Computed values

Formula; Symmetry; System; Method; Result
tetragonal ordered HgSn0.5Ge0.5P2; #82; -; DFT-HSE06; "calculated Eg^dir 0.586 eV; direction-averaged hole mass mh (harmonic mean) 0.103 m_e; polycrystalline shear modulus in the Voigt-Reuss-Hill approximation 38.34 GPa; polycrystalline Young's modulus (Hill) 97.59 GPa; elastic stiffness c11 106.0 GPa; elastic stiffness c12 53.15 GPa"
trigonal CaPd2AgZn2; #164; -; AM05; average volume per atom 17.7 Å³ per atom
monoclinic Na2LaBiTe3S; #6; -; DFT-PBEsol; average electron effective mass 0.25 m_e
tetragonal HfTaCd; #129; in the HfTaAg lattice; DFT-PBEsol; room-temperature resistivity 32.2 μΩ cm